First-principles data

* perovskite KUO<sub>3</sub>: DFT-PBE average volume per atom 16.2 Å^3/atom
* Li2UF8 in I4/mmm: DFT-r2SCAN average volume per atom 12.3 Å^3/atom
* BaCaP<sub>2</sub>Se<sub>6</sub> in P2<sub>1</sub>, no. 4: r2SCAN+rVV10 average volume per atom 26.8 Å^3/atom
* Cu<sub>2</sub>Mg<sub>2</sub>S<sub>3</sub> in R-3m, no. 166: DFT-r2SCAN average volume per atom 16.0 Å^3/atom